DFT results

compound; symmetry; case; functional; remark; result
rhombohedral GaInZnO4; #160; Mn substituting for In, ordered model, charge +1, 3 unpaired electrons, no free-carrier scattering, averaged over directions; HSE06 (partly with r²SCAN force constants) + T-matrix and Boltzmann transport; "the same calculation in r2SCAN missed its lab check on dopants that give free carriers; the defect's scattering is probably a little low; leaves out scattering by the defect's spin or reorientation; the change in the bonds probably reaches beyond the atoms calculated; the real, disordered material conducts heat much less well"; "lattice thermal conductivity at 300 K (1e17 defects/cm³) 24.6 W/(m K); lattice thermal conductivity at 300 K (1e18 defects/cm³) 24.6 W/(m K); lattice thermal conductivity at 300 K (1e19 defects/cm³) 24.3 W/(m K); lattice thermal conductivity at 300 K (1e20 defects/cm³) 22.0 W/(m K); lattice thermal conductivity at 300 K (1e21 defects/cm³) 14.8 W/(m K)"
4H-SiC; P63mc; Cd on Si's site, 4H polytype, hexagonal (h) Si site, charge +1, 3 unpaired electrons, no free-carrier scattering, averaged over directions; PBEsol (partly with r²SCAN force constants) + T-matrix and Boltzmann transport; "the same calculation in r2SCAN missed its lab check on dopants that give free carriers; the defect's scattering is probably a little low; leaves out scattering by the defect's spin or reorientation; from a small supercell, whose images affect the defect strongly; sensitive to a small gap between the defect's levels"; "lattice thermal conductivity at 300 K (1e17 defects/cm³) 419 W/(m K); lattice thermal conductivity at 300 K (1e18 defects/cm³) 387 W/(m K); lattice thermal conductivity at 300 K (1e19 defects/cm³) 297 W/(m K); lattice thermal conductivity at 300 K (1e20 defects/cm³) 146 W/(m K)"
zinc-blende Ge0.5Si0.5; #216; Co substituting for Ge, ordered model, neutral, 1 unpaired electron; HSE06 (partly with r²SCAN force constants) + T-matrix and Boltzmann transport; "the same calculation in r2SCAN missed its lab check; leaves out scattering by the defect's spin or reorientation; rough, as its electronic state depends on the k-points; the real, disordered material conducts heat much less well"; "lattice thermal conductivity at 300 K (1e17 defects/cm³) 130 W/(m K); lattice thermal conductivity at 300 K (1e18 defects/cm³) 115 W/(m K); lattice thermal conductivity at 300 K (1e19 defects/cm³) 79.4 W/(m K); lattice thermal conductivity at 300 K (1e20 defects/cm³) 32.7 W/(m K); lattice thermal conductivity at 300 K (1e21 defects/cm³) 9.25 W/(m K)"